compound; space group; case; method; remark; result
monoclinic MgZn3Se2TeS; Cm; -; B1WC; -; energy of mixing from MgZn3Se2Te2 and MgZn3Se2S2 in the Cmm2 structure 15.44 meV/atom
tetragonal RuRh2NiAl4(110) slab; P4mm; 10.5 Å film; DFT-r2SCAN; -; work function 4.83 eV
rhombohedral SrTi4O8; R-3m; Y incorporated on the Sr sublattice (Y_Sr), 1 in 4; OFR2; -; density of states within about 0.4 eV of the Fermi level 0.543 states/eV per atom
tetragonal Sr2Mg4InGe3; P-4m2; neutral Mg-on-Ge antisite (Mg_Ge) (4-fold site), 30-atom cell, from the pure elements; r2SCAN+D3(BJ); -; formation energy 0.63 eV
orthorhombic MgRhSi2; Cmcm; neutral Rh-on-Si antisite (Rh_Si), 32-atom cell; DFT-HSE06; -; density of states within about 0.4 eV of the Fermi level 0.258 states/eV per atom
orthorhombic In2GaP3; Pmn21; Si incorporated on the Ga sublattice (Si_Ga), 1 in 4; DFT-PBEsol; doubtful; substitution energy 1.03 eV
trigonal MgZn3SSe3(11-20) slab; P3m1; 9.9 Å film; DFT-r2SCAN; -; electron affinity 3.37 eV
tetragonal RuPt2(001) slab; I4/mmm; 11.7 Å film; PET-OMAD-S (machine-learned potential); -; surface energy 1.76 J/m2